Computed values

## baddeleyite-type hafnium(IV) oxide, complex of an O vacancy and a La-on-Hf substitution (V(O)–La(Hf)), charge +2, spin 1/2, on the O site with 3 Hf at a mean 2.08 Å, about C1 symmetry, nucleus: Hf with 7 O at 2.03 to 2.59 Å, 2.59 Å from the atom with the most spin
PBEsol on HSE06 geometries results
remark: the isotropic part lacks core polarization
isotropic ¹⁷⁷Hf hyperfine coupling a: -3.91 MHz
axial ¹⁷⁷Hf hyperfine coupling b (A∥ = a + 2b): 0.16 MHz

## gaseous Ni(CO)2(PF3)⁻, doublet, anion of: dicarbonyl(trifluorophosphine)nickel
ωB97X-D3(BJ) results
zero-point energy: 0.696 eV

## a-Ta2O5 (4.7 OH/nm²), reaction O-H* + MoCl5 → O-MoCl4* + HCl, 1.27 nm² surface unit cell
r2SCAN+rVV10 results
remark: not checked against measurements; one patch of a glass that a learned potential made; other bonds change too; the slab has a lower form
reaction energy (from the separated reactants to the adsorbed products): -2.18 eV
reaction energy (from the separated reactants to the separated products): -1.93 eV
desorption energy of the gaseous product: 0.25 eV

## clean Mo(110), ordered monolayer of the amine C4H11N (R-NH2 → RNH2*, R = butyl), 4.09 molecules/nm², 2 per cell
rev-vdW-DF2 results
remark: this kind of calculation missed its lab check; such changes were mostly too negative
change in work function on coating: -2.50 eV

## [VO(H3SiO4)(OH)(H2O)3]⁺ cation in water, octahedral, singlet, ligand bound by 1 O, protonated at O ×3; ligand, in any protonation state: silicate
ωB97M-V/SMD//B3LYP-D4 with 12 explicit outer waters results
total intrinsic atomic orbital charge on the outer waters: 0.52 e

## InGaZnO4 with an amorphous structure, O atom (bonded to 1 In, 1 Ga and 1 Zn; 3.70 Å from the defect) at an O vacancy holding one H (charge +1; as H on metal; the missing O was bonded to 2 In and 1 Zn; nearest metals In at 2.1 Å, In at 2.1 Å, Zn at 2.3 Å, Ga at 2.9 Å and Zn at 3.1 Å)
r²SCAN results
remark: such values missed their lab check; a learned potential made the glass; the structure isn't a minimum in HSE06
quadrupole coupling C_Q of ¹⁷O: 4.26 MHz
field-gradient asymmetry η: 0.51

## wurtzite-type ZnO with lithium substituted on 8.33% and aluminum on 8.33% of the cation sites, fully relaxed, single Zn40Li4Al4O48 SQS
PBEsol results
remark: not checked against measurements
electromechanical coupling kt²: 7.2 %

## bulk InP (F-43m) in which 3.7% of the indium sites are occupied by tin (impurity density 7.3×10²⁰ cm⁻³), non-SOC calculation, ordered array of charge-neutral dopants, undoped r2SCAN+rVV10 cell parameters
r²SCAN results
remark: not checked against measurements; the sampled k-points may miss some valleys
Fermi level above the conduction band edge (undoped host with as many electrons in jellium): 0.945 eV

## tetragonal (P42/nmc) ZrO2 with Be on 9.38% of the cation sites and compensating vacancies on 4.69% of the O sites, stress-free, one quasi-random Zr29Be3O61 cell
r2SCAN+rVV10 results
remark: the tetragonal cell is distorted, and is tetragonal only on average
density: 5.679 g/cm³
effective polar phonon frequency: 292 cm-1

## Al3Sc [Pm-3m], Ga migration by the vacancy mechanism, on Al's site, paired with a vacancy of Al
PBEsol on r2SCAN geometries results
remark: the same calculation in r2SCAN missed its lab check
activation energy of diffusion at a fixed vacancy concentration: 0.98 eV

## gas-phase reaction Ta(NtBu)Et3 → Ta(NtBu)Et2 + Et
PBE0-D3(BJ) results
Ta-C distance to the leaving ligand in the reactant: 2.157 Å
total Wiberg-Mayer bond order to the leaving ligand: 0.85
relaxed force constant of the bond that breaks: 209 N/m
Bader charge on the leaving ligand in the reactant: -0.50 e
electronic dissociation energy to unrelaxed fragments: 365 kJ/mol

## O_Ir in Ir(100) (site depth 1.8 Å), O moves off-site on relaxation
BEEF-vdW on rescaled rev-vdW-DF2 geometries results
remark: the same calculation in rev-vdW-DF2 missed its lab check on pure metals; the real surface reconstructs, unlike this one; metastable, as the impurity lies over 1 eV lower away from the site
substitution energy (O taken from gaseous H2O minus H2, Ir returned to solid Ir): 4.23 eV
segregation energy (from the like site 3.8 Å deep, negative if this site is favored): -0.17 eV

## alpha-quartz germanium(IV) oxide [P3_121, no. 152], P-on-O substitution (P(O))
r2SCAN with HSE06 band edges results
remark: an unsure finite-size correction; the host's gap may be too narrow; this method missed its lab check
transition level above valence band (+5/+4): 1.09 eV
transition level below conduction band (+5/+4): 4.39 eV
transition level above valence band (+4/+3): 1.52 eV
transition level below conduction band (+4/+3): 3.96 eV
transition level above valence band (+3/+1): 2.43 eV
transition level below conduction band (+3/+1): 3.06 eV

## fluorite-type PtGa2 [Fm-3m], averaged over orientations, single crystal with fully diffuse surfaces
r2SCAN + a Boltzmann size-effect model results
remark: not checked against measurements; its bulk resistivity comes from a calculation that missed its lab check
square-wire resistivity at 295 K (5 nm wide): 26.5 μΩ cm
square-wire resistivity at 295 K (10 nm wide): 18.4 μΩ cm
square-wire resistivity at 295 K (20 nm wide): 14.4 μΩ cm
square-wire resistivity at 295 K (50 nm wide): 12.1 μΩ cm

## hydrogenated amorphous silicon carbonitride (a-SiCN:H, 39 at.% H, Si36N22C28H54 cell), reaction Si-H + H2 → Si-H + H2 of one molecule with one Si-H bond, at one 1.48 Å bond picked as typical, with the attacked Si bonded to 1 H, 1 N and 2 C, and the leaving H to 1 Si, at the transition state
r2SCAN+rVV10 results
remark: the glass is a bond-switching model; other bonds change too
imaginary wavenumber with the rest of the glass held still: 1148 cm-1
distance from the attacked Si to the leaving H: 1.76 Å
distance from the attacked Si to the molecule's attacking H: 1.69 Å
distance from the molecule's attacking H to the transferred H: 1.17 Å
distance from the leaving H to the transferred H: 0.95 Å

## In2O3 with an amorphous structure, O atom (bonded to 4 In at 2.09 to 2.33 Å), pristine structure from quench run 1
r2SCAN with semicore states results
remark: such values missed their lab check; a learned potential made the glass
quadrupole coupling C_Q of ¹⁷O: 1.21 MHz

## gas-phase reaction Rh(OAc)3 → Rh(OAc)2 + OAc
a collision-limit estimate on PBE0-D3(BJ) results
remark: not checked against measurements
log10 of an upper bound on the high-pressure rate constant in s⁻¹ (200 °C): -10.8
log10 of an upper bound on the high-pressure rate constant in s⁻¹ (300 °C): -5.4
log10 of an upper bound on the high-pressure rate constant in s⁻¹ (400 °C): -1.6

## non-crystalline In–Ga–Zn oxide with [In]:[Ga]:[Zn] = 1:4:1, Ga atom (neighbours O at 1.91, 1.94, 1.94, 1.94 and 2.03 Å; nearest metal Ga at 2.87 Å; 2.43 Å from the defect) at an O vacancy (charge +1; the missing O was bonded to 2 Ga; nearest metals Ga at 1.9 Å, Ga at 2.4 Å, Zn at 2.7 Å, Ga at 2.9 Å and Zn at 3.0 Å)
r²SCAN results
remark: a learned potential made the glass; this form is never the stable one in HSE06
net s spin on the atom (in its PAW sphere): 0.004 electrons
net p spin on the atom (in its PAW sphere): 0.005 electrons
net d spin on the atom (in its PAW sphere): 0.003 electrons

## gaseous GaOBr⁺, doublet, cation of: bromooxogallium
ωB97X-D3(BJ) results
zero-point energy: 0.087 eV

## amorphous SiO2 with a surface OH density of 4.1 nm⁻², band of the scissor of CH2 bonded to C and N (mixed with the antisymmetric deformation of CH3 bonded to N; the higher in wavenumber of 2 such; one mode per cell) at the reacting site before the step O-H* + O-Hf(NEtMe)3* → (O)2Hf(NEtMe)2* + HNEtMe (earlier: Hf(NEtMe)4 binds at O-H and loses NEtMe as HNEtMe), 1.5 nm² supercell
r2SCAN+rVV10 results
remark: not checked against measurements; one small patch, and a learned potential made the glass
infrared intensity (per cell, field normal to the surface): 0.2 km/mol

## Ba3Rh4Ge16 [I4/mmm], r2SCAN structure
HSE06 + Boltzmann transport with a constant relaxation time results
remark: the same calculation in r2SCAN missed its lab check on Hall coefficients for a constant mean free path
ordinary weak-field Hall coefficient at 295 K (negative if electron-like) (field along a): 3.59 ×10⁻¹⁰ m³/C
ordinary weak-field Hall coefficient at 295 K (negative if electron-like) (field along c): 3.14 ×10⁻¹⁰ m³/C
ordinary weak-field Hall coefficient at 295 K (negative if electron-like) (averaged over directions): 3.44 ×10⁻¹⁰ m³/C

## O-site N dopant in amorphous InGaZnO (In/Ga/Zn = 2/1/1), O site, original bond lengths 1.87 Å (Ga), 2.05 Å (In), 2.14 Å (In)
HSE06 results
remark: a learned potential made the glass; not checked against measurements, and a related check on crystals missed; one site in one model
transition level above valence band (+1/-1): 1.28 eV

## neutral loss of NH2 on electron ionization of gaseous Mo(NH2)3 (products: Mo(NH2)2⁺ + NH2 + 2 e⁻)
CCSD(T)//ωB97X-D3(BJ) results
remark: not checked against measurements
thermochemical threshold energy at 0 K: 10.48 eV

## gaseous SbOCl2⁺, singlet, rearranged, cation of: dichlorooxoantimony
ωB97X-D3(BJ) results
Sb-O distance: 1.984 Å
shortest Sb-Cl distance: 2.240 Å

## diamond cubic elemental silicon [Fd-3m, no. 227], complex of substitutional S and substitutional C (S(Si)–C(Si)), charge +1, C3v symmetry, atom: the defect's S, with 3 Si as neighbours
r²SCAN results
on-site force constant (stiffest axis, with all other atoms held): 9.52 eV/Å²
on-site force constant (middle axis, with all other atoms held): 9.39 eV/Å²
on-site force constant (softest axis, with all other atoms held): 5.21 eV/Å²

## the aqueous conversion of [Co(HO2)2(H2O)3] (trigonal bipyramidal, quartet, ligand bound by 2 O, protonated at O ×2) to [Co(HO2)2(H2O)4] (octahedral, quartet, ligand bound by 2 O, protonated at O ×2), balanced by liquid water; ligand, in any protonation state: peroxide
PBE0-D3(BJ)/SMD//B3LYP-D4 with no outer waters results
remark: not checked against measurements
standard Gibbs energy change at 25 °C: 14.2 kJ/mol

## gas-phase dissociative electron attachment e⁻ + SiMeCl2 → SiMeCl + Cl⁻
r2SCAN-D4//ωB97X-D3(BJ) results
remark: not checked against measurements
thermochemical threshold energy at 0 K: 0.11 eV

## Si at the Σ9 (221)[1-10] symmetric tilt grain boundary in fcc Rh, 1.15 solute atoms per nm²
RPBE results
remark: the same calculation in r2SCAN missed its lab check
segregation energy from its most stable site in bulk Rh (negative if bound) (most stable site): -0.54 eV

## the gas-phase dissociative electron attachment e⁻ + HfCl(OMe)2 → HfCl(OMe)⁻ + OCH3
r2SCAN-D4//ωB97X-D3(BJ) results
remark: not checked against measurements
thermochemical threshold energy at 0 K: 4.39 eV

## substitutional Si on Al sites at the NiAl(110)/O-terminated α-quartz SiO2(0001) coincidence interface, solute coverage 1 atom per 1.74 nm², 15:8 coincidence cell, 30° rotation, SiO2 strained 2.9% and 0.8%
r²SCAN results
remark: not checked against measurements; an idealized interface, with no sites tried inside the SiO2; the partner has distorted; the conductor would break within itself first; the fracture surfaces are metastable; the bare oxygen-rich face may have a lower form
free-surface segregation energy from a substitutional site in bulk NiAl (negative if bound) (solute on the NiAl fracture surface): -0.46 eV

## reaction CH3NH(a) → CH3N(a) + H(a) on δ-Ni2Si(100), Ni termination, b < a < c axis convention
r2SCAN+rVV10//rev-vdW-DF2 results
remark: not checked against measurements
reaction energy (each species adsorbed separately): 0.53 eV

## Al + Re system (two neutral atoms in free space), ΔE = E_pair − ΣE_atom, lowest electronic state identified
scalar-relativistic LDA results
remark: not checked against measurements; lacks spin-orbit coupling, which matters here
interaction energy (1.5 Å apart): 11.11 eV
interaction energy (1.6 Å apart): 6.269 eV
interaction energy (1.8 Å apart): 0.731 eV
interaction energy (2 Å apart): -1.599 eV
interaction energy (2.2 Å apart): -2.284 eV